formula & symmetry & case & theory & remark & result \\
\hline
tetragonal RuNiAl₂ & P4/mmm, no. 123 & +1% (001) biaxial strain & PET-OMat-S (machine-learned potential) & - & strain-induced change in total energy 2.420 meV/atom; mean in-plane stress σ∥ (positive = tensile) 3.006 GPa \\
ordered GaSe₀.₅S₀.₅ & - & 2D sheet, strained -0.5% along both in-plane axes & PET-OMAD-S (machine-learned potential) & - & strain-induced change in total energy 0.433 meV/atom; average in-plane stress σ2D (+ tensile, − compressive) -0.486 N/m \\
Cu2PbO2 & C2/c & +4.5% shear strain between [100] and [010] & DFT (PBE) & - & strain-induced change in total energy 1.419 meV/atom; shear stress τ 0.681 GPa \\
rhombohedral LiF₂H & R3̄m, no. 166 & under biaxial strain of +2% in the (0001) plane, other dimensions fixed & PBE+D3(BJ) & - & strain-induced change in total energy 1.869 meV/atom; mean in-plane stress σ∥ (positive = tensile) 1.710 GPa \\
wurtzite GaP & P6₃mc, no. 186 & -0.5% (0001) biaxial strain & GFN1-xTB (tight binding) & - & strain-induced change in total energy 0.573 meV/atom; mean in-plane stress σ∥ (positive = tensile) -0.820 GPa \\
wurtzite BeO & P63mc & +0.5% biaxial strain in the (0001) plane & DFT (PBE) & - & strain-induced change in total energy 1.168 meV/atom; mean in-plane stress σ∥ (positive = tensile) 5.122 GPa \\
hexagonal Ta₄MnS₈ & P6₃/mmc, no. 194 & -1.2% (0001) biaxial strain & CHGNet 0.3.0 (machine-learned potential) & - & strain-induced change in total energy 2.560 meV/atom; mean in-plane stress σ∥ (positive = tensile) -1.818 GPa \\
orthorhombic HfPdSi & Pnma, no. 62 & strained +0.75% in shear between [001] and [010] & PET-MAD-S 1.6 (machine-learned potential) & - & strain-induced change in total energy 0.273 meV/atom; shear stress τ 0.717 GPa \\
rhombohedral RuPdSi₄ & R3̄m, no. 166 & -1% (0001) biaxial strain & MACE-MPA-0 (machine-learned potential) & doubtful: it relaxed to a cell whose proportions differ from the given one's by over 8% & strain-induced change in total energy 1.049 meV/atom; mean in-plane stress σ∥ (positive = tensile) -0.850 GPa \\
tetragonal NaLaTi₂O₆ & I4̄2m, no. 121 & -2.4% (100) biaxial strain & SevenNet-l3i5+D3(BJ) (machine-learned potential) & - & strain-induced change in total energy 15.06 meV/atom; mean in-plane stress σ∥ (positive = tensile) -9.033 GPa \\
orthorhombic Bi₂WO₆ & Cmce, no. 64 & -1% [001] uniaxial strain & DFT (PBEsol) & - & strain-induced change in total energy 0.882 meV/atom; axial stress under uniaxial loading (tensile positive) -2.023 GPa \\
rhombohedral AlBiO₃ & R3̄, no. 148 & under biaxial strain of +2.4% in the (0001) plane, other dimensions fixed & MACE-MPA-0+D3(BJ) (machine-learned potential) & - & strain-induced change in total energy 12.49 meV/atom; mean in-plane stress σ∥ (positive = tensile) 5.604 GPa \\
monoclinic Cd₆TeS₃Se₂ & Cm, no. 8 & -0.5% (001) biaxial strain & MACE-MPA-0 (machine-learned potential) & - & strain-induced change in total energy 0.252 meV/atom; mean in-plane stress σ∥ (positive = tensile) -0.277 GPa \\
monoclinic Co₂PAs₂Cl & P2₁, no. 4 & strained +1.2% in shear between [001] and [010] & SevenNet-0 (machine-learned potential) & - & strain-induced change in total energy 0.323 meV/atom; shear stress τ 0.576 GPa \\
rhombohedral ZnGeN₂ & R3m, no. 160 & strained +0.75% in shear between [112̄0] and [11̄00] & SevenNet-l3i5 (machine-learned potential) & - & strain-induced change in total energy 0.165 meV/atom; shear stress τ 0.588 GPa \\
rhombohedral ScGaAl₂O₆ & R3, no. 146 & under biaxial strain of +3.6% in the (101̄0) plane, other dimensions fixed & DFT (LDA) & - & strain-induced change in total energy 35.02 meV/atom; mean in-plane stress σ∥ (positive = tensile) 15.80 GPa \\
rhombohedral ordered Hf₀.₇₅Ti₀.₂₅W₂ & R3m, no. 160 & +0.8% [0001] uniaxial strain & PET-OMat-S (machine-learned potential) & - & strain-induced change in total energy 0.928 meV/atom; axial stress under uniaxial loading (tensile positive) 2.048 GPa \\
rhombohedral Zn₂SnSiO₆ & R3, no. 146 & +1.2% (0001) biaxial strain & DFT (PBEsol) & - & strain-induced change in total energy 3.629 meV/atom; mean in-plane stress σ∥ (positive = tensile) 5.017 GPa \\
trigonal In₄PAsSb₂ & P3m1, no. 156 & -0.75% (0001) biaxial strain & DFT (r2SCAN) & - & strain-induced change in total energy 1.207 meV/atom; mean in-plane stress σ∥ (positive = tensile) -0.828 GPa \\
AlCu & P-6m2 & +2% uniaxial strain along [1-100] & EAM (force field) & - & strain-induced change in total energy 1.861 meV/atom; axial stress under uniaxial loading (tensile positive) 2.213 GPa \\
trigonal MnZnO₂ & P3m1, no. 156 & +1.5% (0001) biaxial strain & rigid-ion Morse (force field) & - & strain-induced change in total energy 1.960 meV/atom; mean in-plane stress σ∥ (positive = tensile) 1.539 GPa \\
rhombohedral CuPb₄Se₄S₄ & R3m, no. 160 & -1.2% (0001) biaxial strain & PET-MAD-S 1.6 (machine-learned potential) & - & strain-induced change in total energy 1.737 meV/atom; mean in-plane stress σ∥ (positive = tensile) -0.895 GPa \\
monoclinic CdBiO₂Cl & P2₁/m, no. 11 & +1% [001] uniaxial strain & MACE-MPA-0+D3(BJ) (machine-learned potential) & - & strain-induced change in total energy 0.441 meV/atom; axial stress under uniaxial loading (tensile positive) 0.733 GPa \\
trigonal GeSi₅C₆ & P3m1, no. 156 & -3% (0001) biaxial strain & GFN1-xTB (tight binding) & - & strain-induced change in total energy 32.33 meV/atom; mean in-plane stress σ∥ (positive = tensile) -15.75 GPa \\